Computed values

Calculations on a neutral C atom on P's site in mixed-dimer (2×4) reconstruction of clean InP(001) (lateral cell area of 2.77 nm²) with r2SCAN+rVV10 (remark: this method missed its lab check; a carrier lies partly on the slab's underside) yield a segregation energy from the seventh atomic layer to the third atomic layer (negative if favourable) of -0.15 eV and a segregation energy from the seventh atomic layer to the fifth atomic layer (negative if favourable) of -0.18 eV.